Task: estimate the r2SCAN meta-GGA result for InGa3BiSb3 (R3m, no. 160).
Answer: net moment 0.00 μB per atom

Q: What does r2SCAN meta-GGA give for NiGeO3 (R-3, no. 148)?
A: The net moment is 0.00 μB per atom.

Q: What does HSE06 hybrid DFT give for LaAgO2 (R-3m)?
A: The net moment is 0.00 μB per atom.

Q: What does r2SCAN meta-GGA give for InZr2TaO8 (P-1, no. 2)?
A: The net moment is 0.00 μB per atom.